BEEF-vdW run on La6As3Bi2Sb (C2/m, #12) finished: density of states within about 0.4 eV of the Fermi level = 0.179 states/eV per atom
HSE06 run on Ta2Al intermetallic (I41/amd, #141) finished: density of states within about 0.4 eV of the Fermi level = 0.357 states/eV per atom
PBEsol run on Zr5RhZn4 intermetallic (P4/mmm, #123), neutral zinc vacancy (8-fold site), supercell of 40 atoms finished: density of states within about 0.4 eV of the Fermi level = 0.657 states/eV per atom
r2SCAN+SOC run on barium ruthenium nitride (Ba3RuN3) (P63/m, #176) finished: density of states within about 0.4 eV of the Fermi level = 0.718 states/eV per atom